monoclinic GaAl3N4 (011) surface [#6] by r2SCAN => E_surf 2.3 J m⁻²
orthorhombic Y3ZrN4 (201) surface [#65] by r2SCAN => E_surf 1.2 J m⁻²
Zr2CSb [P63/mmc], (10-12) surface by r2SCAN => E_surf 1.5 J m⁻²
double perovskite Cs2AgAsCl6 (331) surface [#225] by r2SCAN+rVV10 (remark: perhaps lowered by a distortion) => E_surf 0.3 J m⁻²
TaMo3 [Pm-3n], (321) surface by r2SCAN => E_surf 3.1 J m⁻²
orthorhombic Ti3GaO (132) surface [#63] by r2SCAN => E_surf 2.0 J m⁻²
monoclinic Y2W2C3 (10-1) surface [#12] by r2SCAN => E_surf 2.3 J m⁻²
MAX-phase Zr2InN (10-10) surface by r2SCAN => E_surf 1.5 J m⁻²
orthorhombic Mg4Te3Se (120) surface [#31] by r2SCAN+rVV10 => E_surf 0.5 J m⁻²
orthorhombic BiNiTe (012) surface [#31], spin polarisation off by PBEsol => E_surf 0.5 J m⁻²
tetragonal dihafnium silicide (111) surface [#140] by r2SCAN => E_surf 2.4 J m⁻²
rhombohedral Ga3Te (10-11) surface [#166] by PBEsol => E_surf 0.5 J m⁻²
CsAs2Te4 [P-1], (010) surface by r2SCAN+rVV10 => E_surf 0.2 J m⁻²
orthorhombic Nb7Mo2 (110) surface [#71] by r2SCAN => E_surf 2.4 J m⁻²
PbZrO3 [Amm2], (100) surface by r2SCAN => E_surf 0.9 J m⁻²
orthorhombic Nd3Pd6Sb5 (012) surface [#59] by r2SCAN (remark: perhaps lowered by a distortion) => E_surf 0.9 J m⁻²
tetragonal ErNi2P2 (114) surface [#139], spin polarisation off by r2SCAN => E_surf 1.3 J m⁻²
orthorhombic TaNiB2 (001) surface [#62], spin polarisation off by r2SCAN => E_surf 3.0 J m⁻²
La2ZnO4 [Pnma], (210) surface by r2SCAN => E_surf 0.7 J m⁻²
orthorhombic InAl2P3 (310) surface [#36] by r2SCAN => E_surf 0.8 J m⁻²
tetragonal LiCaAl3N4 (101) surface [#88] by r2SCAN (remark: may be polar) => E_surf 2.0 J m⁻²
Li6ZnGe2 [C2/m], (10-1) surface by r2SCAN (remark: perhaps lowered by a distortion) => E_surf 0.5 J m⁻²
ceria (ceric oxide), (331) facet by r2SCAN => E_surf 1.1 J m⁻² [experiment: CeO2 (Fm-3m): mean surface energy 1.16 J/m² (surface enthalpy, anhydrous surface, averaged over facets, calorimetry on nanoparticles)]
hexagonal iron monogermanide (10-10) surface by r2SCAN => E_surf 1.3 J m⁻²
hexagonal CaYCuAs2 (11-28) surface [#186] by r2SCAN => E_surf 1.1 J m⁻²
Ca3Cu4Zn4 [Immm], (121) surface by r2SCAN => E_surf 0.9 J m⁻²
tetragonal Zr3Ru (100) surface [#121] by r2SCAN => E_surf 1.7 J m⁻²
spinel CoCr2O4 [Fd-3m], (311) surface by r2SCAN (remark: may be polar) => E_surf 1.9 J m⁻²
GaSiO3 [I41/a], (112) surface by r2SCAN (remark: may be polar) => E_surf 0.9 J m⁻²
KAlTe2 [I4/mcm], (211) surface by r2SCAN => E_surf 0.3 J m⁻²
monoclinic Sr3Zn4Al2 (001) surface [#12] by PBEsol => E_surf 0.6 J m⁻²
Al4B6O15 [R3], (3-1-21) surface by r2SCAN+rVV10 => E_surf 1.2 J m⁻²